| Formula | Space group | Case | Theory | Result |
|---|---|---|---|---|
| Cd$_{3}$SeS$_{2}$ | Fdd2, orthorhombic | - | DD-r2SCANH with spin-orbit coupling | smallest vertical gap relative to the band gap E$_{g}$, both from DD-r2SCANH 0.00 eV |
| HfNbRe₂ | Fm-3m, No. 225 | - | r2SCAN+rVV10 | D$_{calc}$ 16.09 g/cc; decomposition energy (negative if stable) 15 meV per atom; crystal binding energy relative to isolated atoms 7.73 eV/atom; total DOS at the Fermi energy 0.55 per eV per atom |
| Zn$_{2}$TeO$_{5}$ | Cmcm, orthorhombic | - | r²SCAN | V/N 12 Å³/atom |
| B2CN | Pmma | - | G0W0@r2SCAN | τ$_{e}$ at 2 eV (G₀W₀) 2.9 fs; hot-electron inelastic mean free path at 2 eV calculated with G0W0 3.0 nm; hot-electron inelastic mean free path at 5 eV calculated with G0W0 1.5 nm; G0W0 quasiparticle lifetime of holes 2 eV below the Fermi level 7.0 fs; G0W0 hole inelastic mean free path at 2 eV 4.0 nm |
| Ag$_{2}$Cd$_{2}$GaAsSe$_{6}$ | Cm, monoclinic | - | r²SCAN | D$_{calc}$ 5.56 g/cc; decomposition energy (negative if stable) 37 meV per atom; crystal binding energy relative to isolated atoms 2.85 eV/atom |
| Ag$_{3}$Ge$_{5}$P$_{6}$ | I$\bar{4}$3m, cubic | gap: own, wavelength: 365, period: 100, width: 30, height: 150 | r2SCAN, with independent particles | Re(ñ) of the film at 365 nm 3.93; 365 nm k value of the film 2.59 |
| Ca6Pd3PtO12 | P-1 | (10-1) surface | r²SCAN | surface energy 0.9 J m-2 |
| CsAgSiTe$_{3}$ | P222$_{1}$, orthorhombic | - | r2SCAN+rVV10 | theoretical band gap 1.2 eV |